Calculated properties

Task: estimate the hybrid DFT (HSE06) result for an added Al atom (bonded to 1 O at 1.70 Å and 2 Si at 2.38 Å; 0.7 Å into the Si from the Si/SiO2 interface at the channel's upper face) at a Si dangling bond (backed by two Si and one O) with Al in place of the Si (charge 0; 0.7 Å into the Si from the Si/SiO2 interface at the channel's upper face) in a stack of HfO2 on SiO2/Si(001) (remark: one small model of the interface).
Answer: q_Al (IAO, ground state) 0.72 e

Q: What does hybrid DFT (HSE06) give for an Al atom (bonded to 1 O at 1.81 Å and 3 N at 1.90 to 1.93 Å; bonded to the added O; 1.3 Å into the Al0.25Ga0.75N from the interface at the N face (000-1) of Al0.25Ga0.75N) at an N dangling bond (backed by two Al and one Ga) with O in place of the N (charge 0; 1.0 Å into the Al0.25Ga0.75N from the interface at the N face (000-1) of Al0.25Ga0.75N) in a stack of Al0.25Ga0.75N capped with SiO2 on its polar surfaces (remark: one small model of the interface)?
A: The q_Al (IAO, ground state) is 1.15 e.

Task: estimate the hybrid DFT (HSE06) result for an Al atom (bonded to 4 O at 1.77 to 1.87 Å and 1 P at 2.64 Å; bonded to the added P; 1.5 Å into the amorphous Al2O3 from the interface) at a Si dangling bond (backed by two Si and one O) with P in place of the Si (charge -2; 0.5 Å into the Si from the interface) in a stack of (001)Si/Al2O3 structure (remark: one small model of the interface; includes a wider rearrangement of the stack; the defect has rebonded away from its first site).
Answer: q_Al (IAO, ground state) 1.20 e